First-principles data

Mg2FeTaO6 [R3], neutral O vacancy (site 1 of 2), 40-atom cell, from the pure elements / GGA-PBEsol (remark: not the ground state) / formation energy: 4.83 eV
BaAg2GeSSe3 [P1], neutral Se-on-S antisite, 32-atom cell, from the pure elements / MACE-MPA-0+D3(BJ) (machine-learned potential) / formation energy: 0.30 eV
CdHg4ZnS6 [Cm, #8], neutral Cu_{i}, 36-atom cell, chemical potentials of the pure elements / PET-OMAD-S (machine-learned potential) / formation energy: 0.75 eV
MoPd12 [Im-3], neutral Pd vacancy, 26-atom cell, Pd-rich / BEEF-vdW (remark: doubtful: it includes the strain energy of another functional's geometry) / formation energy: 1.01 eV
Ca2NiZn7 [P-4m2, #115], neutral V_{Zn} (site 1 of 5), 30-atom cell, chemical potentials of the pure elements / r²SCAN+rVV10 (remark: doubtful) / formation energy: 0.53 eV
Ga3AlAs2Sb2 [Pm], neutral As-on-Sb antisite (next to 4 Ga), 32-atom cell, from the pure elements / SCAN+rVV10 (remark: doubtful: it includes the strain energy of another functional's geometry) / formation energy: -0.45 eV
Ca3Ag2Zn2P4 [P-3m1, #164], neutral V_{Zn}, 33-atom cell, chemical potentials of the pure elements / PET-OMat-S (machine-learned potential) / formation energy: 1.09 eV
BSe, neutral B vacancy in a sheet, 36-atom cell, B-rich / GGA-PBEsol / formation energy: 1.87 eV
Ca2Pt3PdSi4 [C222], neutral Pt vacancy (5-fold site), 30-atom cell, from the pure elements / r²SCAN (remark: doubtful) / formation energy: 3.37 eV
In5Ga2P6As [P1], neutral Ga vacancy (next to 2 As and 2 P), 28-atom cell, from the pure elements / r²SCAN+rVV10 / formation energy: 4.16 eV
AuAgBiSe3 [P2_1/m, #11], neutral Au_{Bi}, 24-atom cell, chemical potentials of the pure elements / optB86b-vdW (remark: doubtful: it includes the strain energy of another functional's geometry) / formation energy: 1.47 eV
Pd4Ag [R-3m], neutral Ag vacancy, 35-atom cell, Pd-rich / GGA-PBEsol / formation energy: 1.25 eV